Simulation summary

* amorphous SiO2 with 4.1 OH/nm², reaction O-H* + O-Co(C5H5)* → (O)2Co* + CpH (later ligand exchange; following O-H* + CoCp2 → O-Co(C5H5)* + CpH; the grafted Co is bonded to one O and one OH of the surface), 1.45 nm² supercell: RPBE//r2SCAN+rVV10 (remark: r2SCAN+rVV10 missed its lab check on barriers; a spin crossing wasn't calculated; one patch of a glass that a learned potential made) reaction barrier 1.44 eV, reverse activation energy from the adsorbed products 0.68 eV, max(Ej − Ei) over all states i and later states j of the reaction path, including the desorbed state 1.44 eV
* H-terminated Si(001)-(2×1), reaction H* + H* → H2(g) (recombinative desorption) with one atom from each of two neighbouring top atoms that aren't dimerised (SiH-H and GeH-H), 2.36 nm² supercell: ωB97M-V//r2SCAN+rVV10 (remark: r2SCAN+rVV10 missed its lab check on barriers; a lower path may exist) reaction barrier 2.62 eV, reverse activation energy from the adsorbed products 2.50 eV
* bare Ge(100)-p(2×2), buckled-dimer reconstruction, reaction MoO2Cl* → MoO2* + Cl* (further dissociation; following MoO2Cl2 → MoO2Cl* + Cl*; the grafted Mo is bonded to three Ge of the surface), 1.28 nm² supercell: RPBE//r2SCAN+rVV10 (remark: not checked against measurements; a lower path may exist) reaction barrier 1.51 eV, energy barrier of the reverse step 0.73 eV
* amorphous Si3N4 with 4.3 F and 4.3 NH per nm², etch step (*N)2SiF2 + FNO(g) → (*N)SiF3 + *N(NO) (FNO breaking the Si-N back bond; once the site has reacted with 1 HF), at the Si that starts bonded to F at 1.58, F at 1.58, N at 1.72 and N at 1.74 Å, whose 1.72 Å bond breaks, 1.16 nm² cell: RPBE//r2SCAN+rVV10 (remark: r2SCAN+rVV10 missed its lab check on barriers; a lower path may exist; its edge-sharing tetrahedra may be unusually reactive; one patch of a glass that a learned potential made; one site of one small amorphous model; the surface is metastable, as it has a lower form) reaction barrier measured from the adsorbed initial state 0.88 eV, ETS (relative to separated reactants) 0.83 eV, Ea (reverse) 1.17 eV, overall activation energy (maximum energy increase from any state to any subsequent state) 0.98 eV